Calculated properties

r2SCAN+D4 predicts that orthorhombic La<sub>2</sub>HPO<sub>2</sub> (No. 63) has an atomic volume of 17.4 Å³/atom. r2SCANh, of the electrons alone, at long wavelengths predicts that Hg2Zn3S5 (C2) has a birefringence δ of 0.035 and a n of 2.484. DFT-r2SCAN gives orthorhombic ScSbO<sub>4</sub> (No. 65) an orientationally averaged coefficient of linear thermal expansion α<sub>L</sub> at 300 K from fully quasiharmonic r²SCAN calculations of 4.2 ppm/°C and a r²SCAN fraction of the positive part of CTE(300 K) compensated by modes with γ<sub>i</sub> < 0 of 11 %. G0W0 from r2SCAN predicts that orthorhombic BiAu<sub>4</sub>Ag<sub>2</sub> (No. 63) (start: r²SCAN) has a G0W0 electron lifetime at 2 eV of 9.8 fs, an electron inelastic mean free path λ at 2 eV in the G0W0 approximation of 8.7 nm, a G0W0 quasiparticle lifetime of holes 2 eV below the Fermi level of 15.6 fs, a hole IMFP at 2 eV (G0W0) of 7.1 nm and an electron inelastic mean free path λ at 5 eV in the G0W0 approximation of 2.3 nm. r2SCAN+rVV10 gives AlVS4 (I222) a net magnetic moment μ of 0.00 μ_B/atom. r2SCAN+rVV10 gives the rhombohedral YCa<sub>2</sub>Sr<sub>6</sub>O<sub>9</sub> (2-1-13) surface (No. 148) a γ<sub>surf</sub> of 0.84 J/m². HSE06 with spin-orbit coupling where it matters, at 300 K gives trigonal In<sub>11</sub>YN<sub>12</sub> (No. 156) an electron density-of-states effective mass (HSE06) of 0.09 m_e. r2SCAN+rVV10 gives trigonal SnPtS<sub>4</sub> (No. 164) an atomic volume of 21.0 Å³/atom. DFT-r2SCAN predicts that monoclinic ZnAg<sub>2</sub>SiO<sub>4</sub> (No. 7) has a ρ of 5.97 g/cm^3, an energy relative to the most stable decomposition products of 15 meV/atom and an energy of cohesion of 4.51 eV per atom. HSE06+D3 predicts that P2Te2S (R-3m) has an atomic volume of 21.4 Å³/atom. DFT-r2SCAN predicts that triclinic PbSrBaSi<sub>3</sub>O<sub>9</sub> (No. 2) has a ρ of 4.79 g/cm^3, an energy relative to the most stable decomposition products of 21 meV/atom and an energy of cohesion of 6.03 eV per atom. r2SCAN+rVV10 gives orthorhombic Al<sub>2</sub>CdSiN<sub>4</sub> (No. 62) a bulk modulus of 196 GPa. r2SCAN+rVV10 gives the tetragonal In<sub>3</sub>SbSe<sub>2</sub> (110) surface (No. 139) a γ<sub>surf</sub> of 0.42 J/m². DFT-r2SCAN predicts that the orthorhombic Al<sub>2</sub>Nb<sub>2</sub>ZrHf<sub>3</sub> (112) surface (No. 47) has a work function Φ of 4.32 eV. r2SCAN+rVV10 gives monoclinic SnPbGeTe<sub>3</sub> (No. 8) a computed band gap of 0.66 eV. DFT-r2SCAN gives ScAlTiO5 (Amm2) a shear modulus of 84 GPa and a Young's modulus of 218 GPa. G0W0 from r2SCAN gives Zr2CoGa8 (P4/mmm) a G0W0 electron lifetime at 2 eV of 11.3 fs, an electron inelastic mean free path λ at 2 eV in the G0W0 approximation of 4.6 nm, an electron inelastic mean free path λ at 5 eV in the G0W0 approximation of 1.2 nm, a G0W0 quasiparticle lifetime of holes 2 eV below the Fermi level of 8.9 fs and a hole IMFP at 2 eV (G0W0) of 2.9 nm. r2SCAN+U predicts that PtHfTiO6 (P312) has a computed band gap of 2.28 eV. r2SCAN+rVV10 gives monoclinic ordered Sn<sub>0.5</sub>Ge<sub>0.5</sub>S (No. 11) a formation enthalpy of -0.24 eV per atom. DFT-PBEsol gives rhombohedral Ti<sub>2</sub>BS (No. 166) a ρ of 4.45 g/cm^3, an energy relative to the most stable decomposition products of 196 meV/atom and a density of states at the Fermi energy of 0.43 per eV per atom. r2SCAN+rVV10 predicts that C15 V<sub>2</sub>Ta (No. 227) has a net magnetic moment μ of 0.00 μ_B/atom. Boltzmann transport at a constant relaxation time (r2SCAN's bands fitted to HSE06's, with spin-orbit coupling) gives tetragonal ordered Cd<sub>0.5</sub>Zn<sub>0.5</sub>Sb<sub>2</sub> (No. 76) (temperature: 600, bands: hse06, doping: 19) a S (p = 10¹⁹ cm⁻³, T = 600 K, constant τ) of 374 μV K⁻¹, a conductivity mass of holes (p = 10¹⁹ cm⁻³, T = 600 K) of 0.97 m_e, a N<sub>v</sub>*K* (p-type, 10¹⁹ cm⁻³, 600 K) of 0.9, a power factor S²σ at optimal hole doping at 600 K for a relaxation time of 10 fs of 9.8 μW/(cm K²), a p-type PF_max (best axis, 600 K, τ = 10 fs) of 12.3 μW/(cm K²) and a ratio of the maximum p-type power factor along the best axis to the worst-axis power factor at the same carrier concentration and 600 K of 2.6. Boltzmann equation in PET-MAD, on a structure that the potential relaxed and DFT didn't predicts that cubic IrPTe (No. 198) (temperature: 300) has an off-diagonal fraction κ<sub>OD</sub>/κ<sub>L</sub> at 300 K (phonon Boltzmann transport, MLFF) of 0.14 %, a Γ<sub>4ph</sub>/Γ<sub>total</sub> of heat-carrying modes (300 K, BTE, ML potential) of 5.7 %, a phonon mean-free-path at a normalised accumulated thermal conductivity of 0.5 at 300 K (Peierls–Boltzmann equation, ML interatomic potential) of 158.9 nm, a κ<sub>ph</sub>(300 K) along a from Boltzmann transport with a machine-learned force field of 37.29 W/mK, a MLIP-BTE κ<sub>l</sub> ∥ b at 300 K of 37.29 W/mK and a c-axis phonon thermal conductivity κ<sub>ph</sub> at T = 300 K (Boltzmann transport equation, MLFF) of 37.29 W/mK. DFT-r2SCAN predicts that YScTe2Se2 (P21/c) has a formation enthalpy of -1.52 eV per atom. phonons alone in r2SCAN, at 300 K gives cubic AlCa<sub>2</sub>Li (No. 225) an electron mean free path λ at 300 K (r2SCAN) of 6.9 nm. HSE06+D3 predicts that orthorhombic NF<sub>3</sub> (No. 62) has a computed minimum direct band gap of 9.45 eV, a ρ of 1.79 g/cm^3 and an energy relative to the most stable decomposition products of -476 meV/atom. DFT-r2SCAN gives Li3TaO4 (P2/c) a formation enthalpy of -2.71 eV per atom. DFT-r2SCAN predicts that trigonal Zr<sub>2</sub>YKTe<sub>6</sub> (No. 162) has a computed Kane parameter E<sub>p</sub> for the transition across the lowest direct bandgap of 2.12 eV. Boltzmann equation in PET-MAD, on a structure that the potential relaxed and DFT didn't gives orthorhombic Li<sub>2</sub>Si<sub>2</sub>O<sub>5</sub> (No. 59) (temperature: 300) an off-diagonal fraction κ<sub>OD</sub>/κ<sub>L</sub> at 300 K (phonon Boltzmann transport, MLFF) of 1.68 %, a Γ<sub>4ph</sub>/Γ<sub>total</sub> of heat-carrying modes (300 K, BTE, ML potential) of 9.9 %, a phonon mean-free-path at a normalised accumulated thermal conductivity of 0.5 at 300 K (Peierls–Boltzmann equation, ML interatomic potential) of 29.5 nm, a κ<sub>ph</sub>(300 K) along a from Boltzmann transport with a machine-learned force field of 47.97 W/mK, a MLIP-BTE κ<sub>l</sub> ∥ b at 300 K of 10.96 W/mK and a c-axis phonon thermal conductivity κ<sub>ph</sub> at T = 300 K (Boltzmann transport equation, MLFF) of 9.17 W/mK. Boltzmann equation in r2SCAN gives monoclinic WAlO<sub>4</sub> (No. 12) (temperature: 300) an average lattice thermal conductivity at 300 K from the Boltzmann transport equation with r2SCAN of 33.89 W/mK, a minimum principal component of κ<sub>ph</sub>(300 K) from the BTE at the r²SCAN level of 19.57 W/mK, a max-to-min anisotropy ratio of the phonon thermal conductivity at 300 K from r²SCAN BTE calculations of 2.41, a r2SCAN BTE mode-averaged phonon linewidth normalized by frequency at 300 K of 0.87 % and a proportion of κ<sub>L</sub> due to wave-like phonon tunnelling at 300 K (Boltzmann equation, r2SCAN) of 1.39 %. DFT-r2SCAN predicts that orthorhombic ordered MgSe<sub>0.5</sub>S<sub>0.5</sub> (No. 33) has an atomic volume of 24.4 Å³/atom. DFT-r2SCAN predicts that the tetragonal SnGaSbO<sub>6</sub> (201) surface (No. 102) (remark: may be polar) has a γ<sub>surf</sub> of 1.62 J/m².